compound & case & method & remark & result \\
\hline
dimer-reconstructed Si(100)-(2×1) surface with each dimer atom capped by one H & etch step (*Si)2(*SiH)SiCl + Cl2(g) → (*Si)2SiCl2 + *SiHCl (Cl2 breaking the Si-Si dimer bond), 1.18 nm² cell & transition-state theory on RPBE//r2SCAN+rVV10 & r2SCAN+rVV10 missed its lab check on barriers; a lower path may exist & lg(r/s⁻¹) per free surface site at 25 °C, starting from the gas at a pressure of 1 Torr -8.8; lg(r/s⁻¹) per free surface site at 250 °C, starting from the gas at a pressure of 1 Torr -3.8; lg(r/s⁻¹) per free surface site at 600 °C, starting from the gas at a pressure of 1 Torr -1.0 \\
hydroxylated α-cristobalite SiO$_{2}$(101) with 4.9 single silanols per nm² & reaction O-HfCl3* + H2 → O-HfHCl2* + HCl (co-reactant's ligand exchange; following O-H* + HfCl4 → O-HfCl3* + HCl; the grafted Hf is bonded to one O and one OH of the surface), 1.63 nm² cell & transition-state theory on r2SCAN+rVV10 & this method missed its lab check on barriers; the products lie above the transition state & log rate (base 10, s⁻¹ per free site) with the gas at 1 Torr as the initial state, at 100 °C -18.2; log rate (base 10, s⁻¹ per free site) with the gas at 1 Torr as the initial state, at 200 °C -13.7; log rate (base 10, s⁻¹ per free site) with the gas at 1 Torr as the initial state, at 300 °C -10.7; log rate (base 10, s⁻¹ per free site) with the gas at 1 Torr as the initial state, at 400 °C -8.6 \\